Computed values

1. MgPd5Ag4 (P4/mmm): DFT-r2SCAN enthalpy of formation -0.20 eV per atom
2. tetragonal Sn2GaPd9 (I4mm): DFT-r2SCAN enthalpy of formation -0.48 eV per atom
3. orthorhombic GaAu2Mg8 (Immm): DFT-r2SCAN enthalpy of formation -0.33 eV per atom
4. monoclinic Pt4Sr3Ge2 (C2/m): DFT-r2SCAN enthalpy of formation -0.90 eV per atom
5. AgSbOS (Pbcm): DFT-r2SCAN enthalpy of formation -0.67 eV per atom
6. orthorhombic GaPd3Sr4 (Pmm2): DFT-r2SCAN enthalpy of formation -0.58 eV per atom
7. tetragonal Rh3NiSr2As4 (P-4m2): DFT-r2SCAN enthalpy of formation -0.78 eV per atom
8. orthorhombic TiK3F8 (Cmcm): DFT-r2SCAN enthalpy of formation -3.14 eV per atom